Calculated properties

an As dangling bond (backed by two Ga and one As) with added F near the interface of Al2O3 on As-terminated GaAs(001), 1.2 Å into the GaAs from interface 2, the lower As-terminated (001) face of GaAs against Al2O3 by HSE (remark: one site in one model; the site was built around H, so may be tight; a lower structure may be missing; the passivant doesn't stay bonded at the defect; the defect moves or rebonds away from this site; its depth differs with its charge; not checked against measurements) => Eb (positive = bound) vs. F_i at 8.9 Å depth in GaAs, EF = (EV + EC)/2 of GaAs 1.46 eV, fluorine binding energy (> 0 if bound) relative to the interstitial 8.9 Å within GaAs, EF at the CBM of GaAs 1.46 eV